AlCd2PO2 in Cmc21 / r2SCAN+D3(BJ) / atomic volume: 16.7 Å3/atom
SrBaI4 in R-3m / HSE06 hybrid DFT / calculated E_gap: 4.25 eV
Ga2MgGeN4 in Pm / DFT (PBEsol) / atomic volume: 11.6 Å3/atom
ZnAgCu2 in P4/mmm / HSE03 (remark: doubtful) / Fermi-surface average of vF: 11.82 10⁵ m/s
Sc2Ga2InN5 in Immm / r2SCAN meta-GGA / atomic volume: 10.9 Å3/atom
LiRbBr2 in Immm, -0.75% uniaxial strain along [100] / r2SCAN meta-GGA / unit-cell edge length a: 4.271 Å / b-axis length: 7.532 Å / length of lattice vector c: 15.63 Å / calculated density: 3.332 g cm⁻³ / mean nearest-neighbour (NN) spacing: 2.753 Å / minimum distance from Br to its nearest neighbors: 2.503 Å
Al5N2As3 in I-4m2 / DFT (PBEsol) (remark: doubtful) / electron effective mass m*: 0.17 m_e
Cs4Pt2S2TeSe in Cm / DFT-LDA (remark: doubtful) / average ε∞: 6.684 / directionally averaged long-wavelength refractive index: 2.585
AlScN2 in P-4m2, +2% biaxial strain in the (001) plane, other dimensions held / r2SCAN meta-GGA / total energy per atom referenced to zero strain: 10.73 meV atom⁻¹ / average in-plane normal stress (+ tensile, − compressive): 6.914 GPa
Cs3FI2 in P-3m1, on the lattice of Cs3FBr2 / DD-r2SCANH / calculated lowest direct bandgap: 6.579 eV
SnSrSeTe in Pmm2 / r2SCAN meta-GGA / electron effective mass m*: 0.36 m_e
CaMg2Al2N4 in Cm / r2SCAN meta-GGA / E_f: -1.28 eV atom⁻¹
CuIrSiS4 in Imma / r2SCAN meta-GGA (remark: doubtful) / harmonic average of the effective mass of holes over crystal directions: 0.596 m_e
CuRh5 in P4/mmm / DFT (PBEsol) / atomic volume: 13.2 Å3/atom
GaInP2 in P3m1, at 0.5 GPa / r2SCAN meta-GGA / unit-cell edge length a: 3.991 Å / length of lattice vector c: 6.608 Å / calculated density: 4.490 g cm⁻³ / mean nearest-neighbour (NN) spacing: 2.408 Å / minimum distance from Ga to its nearest neighbors: 2.357 Å / largest Ga–ligand distance in the first coordination shell: 2.420 Å
GeSi2 in C2/m / PET-OMAD-S (machine-learned potential) / Debye temperature from elastic constants: 444.2 K